{"compound": "K5SrCaP3", "space_group": "#119", "method": "MACE-MPA-0+D3(BJ) (machine-learned potential)", "remark": "doubtful: the cell and its end members may not have kept one structure", "mixing enthalpy with respect to I4/mmm K5Ca2P3 and I4/mmm K5Sr2P3 [meV/atom]": 5.655}